First-principles data

compound	space group	system	functional	remark	result
Hf₂Al	P6₃/mmc, hexagonal	-	r2SCAN-L	-	near-Fermi-level density of states (DOS, window half-width ≈ 0.4 eV) 0.844 states/eV per atom
Ni₅In₃	Cmmm, orthorhombic	-	HSE	doubtful: the average over energy may be far from the value at the Fermi level itself, and can even change the other way	near-Fermi-level density of states (DOS, window half-width ≈ 0.4 eV) 0.385 states/eV per atom
CuGe₃As₄	Pmn2₁, orthorhombic	phosphorus-for-arsenic substitution (site 1 of 3), on 1 of 16 sublattice sites	DFT-LDA	-	near-Fermi-level density of states (DOS, window half-width ≈ 0.4 eV) 0.249 states/eV per atom
YAuSi	P6₃/mmc, hexagonal	-	OFR2	-	near-Fermi-level density of states (DOS, window half-width ≈ 0.4 eV) 0.422 states/eV per atom
CaLa2In	P4/mmm	neutral La-on-In antisite, 32-atom cell	TASK	-	near-Fermi-level density of states (DOS, window half-width ≈ 0.4 eV) 0.896 states/eV per atom
CsCl-type RuSi	Pm3̄m, cubic	-	SOGGA	-	near-Fermi-level density of states (DOS, window half-width ≈ 0.4 eV) 0.148 states/eV per atom
Co₅Ge₃	P6₃/mcm, hexagonal	aluminum-for-germanium substitution, on 1 of 12 sublattice sites	HISS	doubtful: the run may have ended in a false, metastable or unconverged electronic or spin state	near-Fermi-level density of states (DOS, window half-width ≈ 0.4 eV) 0.124 states/eV per atom; DOS spin polarization near EF 37.94 %; total magnetization of the cell 27.06 μB; max. atomic spin moment ms 1.669 μB
CuSbSnS₄	Imma, orthorhombic	-	r²SCAN	-	near-Fermi-level density of states (DOS, window half-width ≈ 0.4 eV) 0.219 states/eV per atom
Sr₃Zn₂Al₇	C2/m, monoclinic	neutral strontium vacancy (16-fold site), 36-site supercell	GGA-PBEsol	-	near-Fermi-level density of states (DOS, window half-width ≈ 0.4 eV) 0.386 states/eV per atom
Ir₃Ni	P4/mmm, tetragonal	-	r²SCAN	-	near-Fermi-level density of states (DOS, window half-width ≈ 0.4 eV) 1.040 states/eV per atom
La₅Pb₃C	P6₃/mcm, hexagonal	nitrogen-for-carbon substitution, on 1 of 4 sublattice sites	r2SCAN+SOC	-	near-Fermi-level density of states (DOS, window half-width ≈ 0.4 eV) 0.733 states/eV per atom
CaIrInGa₂Al	Pmma, orthorhombic	-	GGA-PBEsol	-	near-Fermi-level density of states (DOS, window half-width ≈ 0.4 eV) 0.267 states/eV per atom
AuAg₂Sn	P4/mmm, tetragonal	indium-for-silver substitution, on 1 of 16 sublattice sites	r2SCAN-L	-	near-Fermi-level density of states (DOS, window half-width ≈ 0.4 eV) 0.312 states/eV per atom
AgCu₂	I4/mmm, tetragonal	neutral copper vacancy, 27-site supercell	OFR2	-	near-Fermi-level density of states (DOS, window half-width ≈ 0.4 eV) 0.280 states/eV per atom
Y₅Ir₃	Cc, monoclinic	-	rev-vdW-DF2	-	near-Fermi-level density of states (DOS, window half-width ≈ 0.4 eV) 0.708 states/eV per atom
Ni₂Zr₂Ge₃	P2₁/m, monoclinic	-	HISS	-	near-Fermi-level density of states (DOS, window half-width ≈ 0.4 eV) 0.273 states/eV per atom